DFT results

* wurtzite zinc(II) oxide, pair made of a Cu-for-Zn substitution and an In-for-Zn substitution (Cu_{Zn}–In_{Zn}), charge 0, atom: O with 2 Zn at 1.96 Å, 1 In at 2.03 Å and 1 Cu at 2.24 Å, 2.0 Å from the defect: r2SCAN ΔSCF (remark: such values missed their lab check) O 1s core-level shift relative to the perfect crystal -0.18 eV, initial-state term of ΔEB(O 1s) (defective minus perfect crystal) 0.01 eV, final-state contribution to the O 1s core-level shift relative to the perfect crystal -0.19 eV
* Al-terminated Al3Ti(110) with one Ti atom 4.0 Å below the surface replaced by Ni: r2SCAN+rVV10 on rescaled rev-vdW-DF2 geometries (remark: the same calculation in rev-vdW-DF2 missed its lab check on pure metals) Ni-for-Ti replacement energy (reference states: ferromagnetic solid for Ni, elemental solid for Ti) 1.05 eV
* two-atom system of uncharged Li and Ne in free space, lowest electronic state found, spin-unrestricted: scalar-relativistic r2SCAN expectation value of the S² operator with the atoms 0.25 Å apart 0.75, expectation value of the S² operator with the atoms 0.3 Å apart 0.75, expectation value of the S² operator with the atoms 0.35 Å apart 0.75, expectation value of the S² operator with the atoms 0.4 Å apart 0.75, expectation value of the S² operator with the atoms 0.45 Å apart 0.75, expectation value of the S² operator with the atoms 0.5 Å apart 0.76
* a 5-layer stack of MoS2 in AbA BaB CbC BaB AbA stacking, sites lettered from the bottom, anions in capitals: rev-vdW-DF2 with spin-orbit coupling (remark: not checked against measurements) CBM at 0.53 of Γ→K vs. vacuum (top surface) -4.628 eV, contribution of layer 1 from the bottom to the conduction band minimum 7 %, contribution of layer 2 from the bottom to the conduction band minimum 23 %, contribution of layer 3 from the bottom to the conduction band minimum 40 %, contribution of layer 4 from the bottom to the conduction band minimum 23 %, contribution of layer 5 from the bottom to the conduction band minimum 7 %
* GaAs (F-43m) with Si on 6.25% of the Ga sites (1.4×10²¹ cm⁻³), periodic array of neutral dopants, at the undoped r2SCAN lattice, no spin-orbit coupling: LAK on r2SCAN geometries (remark: not checked against measurements) rigid-band EF − E_CBM of the pure host at equal electron concentration 0.701 eV, rigid-band density of states at the Fermi level of the undoped host at the same electron concentration 8.1e+21 per eV per cm³
* HfO2, polar orthorhombic Pca21 structure, O sublattice 3.12% vacant with no charge compensation, stress-free, Hf32O62 cell, uniform polarization reversal with the polar and spacer layers swapping roles: DFT-PBEsol (remark: the same calculation in r2SCAN+rVV10 missed its lab check; another path to the same state is lower; real films switch at far lower fields) forward-switching intrinsic Ec, from the steepest gradient of the energy–polarization path 18.6 MV/cm, intrinsic coercive field from the maximum slope of the switching path, backward 16.3 MV/cm
* gas-phase dissociation PdCl2(PMe3)⁺ → PdCl2⁺ + PMe3: ωB97M-V//ωB97X-D3(BJ) (remark: not checked against measurements) 0 K dissociation energy 4.99 eV
* one Ni atom on a free-standing h-BN monolayer with a four-atom vacancy (one N atom plus its three nearest neighbors removed): r2SCAN+rVV10 (remark: not checked against measurements; leaving the opening costs more) out-of-plane migration barrier through the layer from the landing site 0.05 eV
* aqueous [V(H2O)6]²⁺ ion, octahedral, quartet: B3LYP-D4/C-PCM with no outer waters highest normal-mode frequency (harmonic) 3827 cm-1
* freestanding Hf0.5Zr0.5O2 membrane with (101) faces and 5 cation layers, derived from the tetragonal P42/nmc polymorph, indexed on a 3.6 × 3.6 × 5.2 Å cell, Hf and Zr in alternate planes, with 2 H2O taken up on each face per 45 Å² cell: LDA on r2SCAN+rVV10 geometries (remark: not checked against measurements; it may have no barrier to the lower form; only metastable) total energy referenced to the bulk monoclinic (P21/c) crystal and isolated H2O molecules at T = 0 K 155.5 meV per cation
* magnesium-doped Hf0.5Zr0.5O2 in the polar Pca2_1 phase, Mg on 3.12% of cation sites with compensating V_O on 1.56% of O sites, (001) film at 0% biaxial strain, one quasi-random Zr16Hf15MgO63 cell, uniform polarization reversal with oxygen crossing the cation planes, through Pbcm: DFT-PBEsol (remark: not checked against measurements) ferroelectric switching barrier 148.3 meV per formula unit, relative energy of the reversed state (initial state = 0, dopants not redistributed) 0.5 meV per formula unit, ferroelectric polarization Ps along c, half of the total reversal 2P_s 66.0 μC cm⁻²
* amorphous In-Ga-Zn-O (In:Ga:Zn = 5:1:3), H atom (neighbours In at 1.89 Å (which has 4 O), In at 2.06 Å (5 O); nearest O at 2.80 and 2.85 Å) at an O vacancy holding one H (charge +1; as H on metal; the missing O was bonded to 2 In and 1 Zn; nearest metals In at 2.1 Å, In at 2.1 Å, Zn at 2.2 Å, In at 3.2 Å and Zn at 3.2 Å): DFT-r2SCAN (remark: such values missed their lab check, which had only other elements; a learned potential made the glass) C_Q (e²qQ/h) of ²H 0.048 MHz, ηQ 0.26
* a-Al2O3 on (-201)-oriented β-Ga2O3, Al atom (bonded to 4 O at 1.77 to 1.85 Å; 3.9 Å into the amorphous Al2O3 from the interface) in a stack: r2SCAN ΔSCF on HSE06 geometries (remark: atoms' shifts narrowly missed their lab check; one small model of the interface; the glass has partly ordered; the frozen core made Al's shifts 12% off in test molecules) ΔEB(Al 2p) referenced to the average line position inside the a-Al2O3 layer 0.23 eV
* indium gallium zinc oxide (R3m), Fe-for-Zn substitution (Fe_{Zn}), ordered model, charge +1, 5 unpaired electrons, no free-carrier scattering, 1e20 defects/cm³, averaged over directions: PBEsol (partly with r2SCAN force constants) + T-matrix and Boltzmann transport (remark: the same calculation in r2SCAN missed its lab check on dopants that give free carriers; the defect's scattering is probably a little low; leaves out scattering by the defect's spin or reorientation; the real, disordered material conducts heat much less well; probably a little high, from the phonon mesh) relative decrease in lattice thermal conductivity κL at room temperature 3.9 %, defect-induced thermal resistivity at room temperature 1.7 m K/kW
* hydroxylated α-cristobalite SiO2(101) surface with a single-silanol density of 4.9 OH/nm², etch step (*CH2)2(*O)SiF + HF(g) + H2O(g) → (*CH2)(*O)SiF2 + *CH3 + H2O(g) (HF breaking the Si-C back bond, with H2O as the proton's relay; CH2 in place of two of the site's O neighbours), 1.63 nm² cell: ωB97M-V//r2SCAN+rVV10 (remark: r2SCAN+rVV10 missed its lab check on barriers) intrinsic barrier from the adsorbed state 2.27 eV, ΔETS (relative to the separated reactants) 1.05 eV, ETS − E_products(ads) 2.51 eV
* a-Ga-Zn-O (cation ratio Ga:Zn = 1:2), Zn atom (bonded to 4 O; 2.92 Å from the defect) at interstitial H (charge -1; as H on metal; nearest metals Ga at 1.6 Å, Zn at 1.8 Å, Zn at 2.8 Å, Ga at 2.9 Å and Ga at 2.9 Å): HSE06 on r2SCAN geometries (remark: such values missed their lab check; a learned potential made the glass; usually not the lowest form at this charge) nuclear quadrupole coupling constant C_Q of ⁶⁷Zn 15.4 MHz
* free-standing (100) slab of polar orthorhombic (Pca21) ZrO2 with 6 cation layers, polar axis c, with 2 H2O taken up on each face per 26 Å² cell: LDA on r2SCAN+rVV10 geometries (remark: not checked against measurements) total energy referenced to the bulk monoclinic (P21/c) crystal and isolated H2O molecules at T = 0 K -88.0 meV per cation, bulk energy of the parent phase with respect to monoclinic P21/c bulk 40.1 meV per cation
* adlayer of atomic Ru on Ru/Si-terminated CsCl-type RuSi(110), 0.97 nm² cell: RPBE//rev-vdW-DF2 (remark: not checked against measurements; lies above a mixture of thinner and denser layers in rev-vdW-DF2) ΔEf per adsorbate at 4.1 nm^-2 vs. Ru(s), mean 1.41 eV, ΔEf per adsorbate at 6.2 nm^-2 vs. Ru(s), mean 1.22 eV
* diamond cubic silicon (Fd-3m), interstitial Ta (Ta_{i}), net spin 3 μB at charge +2 and 2 μB at charge +1: DFT-r2SCAN (remark: the spin is unsure; such values missed their lab check) energy released on relaxing charge state +2 from the equilibrium geometry of charge state +1 to its own 0.07 eV, HR factor, q = +2, starting at the q = +1 geometry 2.5, effective phonon frequency ħΩ for charge state +2 in the +2/+1 configuration coordinate diagram 27 meV, energy released on relaxing charge state +1 from the equilibrium geometry of charge state +2 to its own 0.07 eV, HR factor, q = +1, starting at the q = +2 geometry 2.4, effective phonon frequency ħΩ for charge state +1 in the +2/+1 configuration coordinate diagram 28 meV
* gas-phase dissociative electron attachment e⁻ + Al(tBu) → Al + tBu⁻: B2GP-PLYP-D3(BJ)//ωB97X-D3(BJ) (remark: not checked against measurements) thermochemical onset at 0 K 2.58 eV
* amorphous In-Ga oxide (In:Ga = 3:1), O atom (bonded to 4 In; 3.26 Å from the defect) at an O vacancy holding one H (charge +1; as H on metal; the missing O was bonded to 3 In; nearest metals In at 2.0 Å, In at 2.1 Å, In at 2.2 Å, In at 3.7 Å and In at 3.7 Å): HSE06 on r2SCAN geometries (remark: such values missed their lab check; a learned potential made the glass) ¹⁷O QCC (C_Q) 2.07 MHz
* polar orthorhombic (Pca21) Hf0.5Zr0.5O2 with Mg on 3.12% of the cation sites and W on 3.12% of the cation sites, stress-free, one quasi-random Hf15Zr15MgWO64 cell, single domain, axis 1 the long one and 3 along the polarization as counted from fluorite: DFT-r2SCAN (remark: not checked against measurements) piezoelectric modulus e33 -1.55 C/m2, piezoelectric modulus e31 -2.50 C/m2, piezoelectric modulus e32 -1.79 C/m2, piezoelectric modulus e15 -0.40 C/m2, piezoelectric modulus e24 0.64 C/m2
* a 5-atom Pt cluster on Cu(100), lowest form found, unreacted with the surface: r2SCAN+rVV10 (remark: this method missed its lab check; a larger cell may hold a lower, longer shape) −E_form per atom of the adsorbed cluster, relative to isolated adatoms (positive = stable) 0.37 eV, reaction energy for cluster(N) → cluster(N−1) + isolated adatom, all adsorbed 0.72 eV, energy per atom relative to the bulk metal 0.33 eV, binding energy per atom relative to free atoms (positive = bound) 5.78 eV, E_frag (3 + 2 atoms, fragments adsorbed) 0.67 eV
* SiHMe3 adsorbed on hydroxylated hexagonal La2O3(0001), with 10.0 OH per nm², coverage 0.83 per nm², intact: ωB97M-V//r2SCAN+rVV10 (remark: not checked against measurements; one of several forms of this termination; the surface is metastable, as it has a lower form) energy of adsorption, negative when adsorption is favorable -0.58 eV